crystal	system	theory	remark	core-level Zn 2p binding-energy shift (relative to the same atom without the defect) [eV]
amorphous Al2O3 film on amorphous InGaZnO4	Zn atom (bonded to 4 O at 1.95 to 2.17 Å and 1 F at 2.11 Å; bonded to the added F; 4.0 Å into the amorphous InGaZnO4 from the interface) at Sn on Ga's site with added F (charge 0; 2.8 Å into the amorphous InGaZnO4 from the interface) in a stack	r²SCAN ΔSCF on HSE06 geometries	atoms' shifts narrowly missed their lab check; one small model of the interface; includes a wider rearrangement of the stack	-0.21